Formula & Functional & Shortest bond from adsorbate Al to surface W [Å] & Shortest bond from adsorbate H to surface W [Å] & Al-F bond length within the adsorbate [Å] & Al-H bond length within the adsorbate [Å] \\
\hline
adsorbed AlHF on W(110) & rev-vdW-DF2 & 2.60 & 1.82 & 1.66 & 1.80 \\